Within r2SCAN+rVV10, an O dangling bond (backed by two Al) near the interface of amorphous Al2O3 on monolayer WSe2 (1.5 Å into the amorphous Al2O3 from interface 1) (remark: one site in one model; shallow levels aren't counted; a metastable neutral radical may be missing) is found to have a charge state stable throughout the bandgap of single-layer WSe2 of -1 e.
an O dangling bond (backed by two Hf) near the interface of amorphous HfO2 on monolayer WSe2 (1.2 Å into the amorphous HfO2 from interface 2) was studied in HISS (remark: one site in one model; shallow levels aren't counted), where its charge state stable throughout the bandgap of single-layer WSe2 equals -1 e.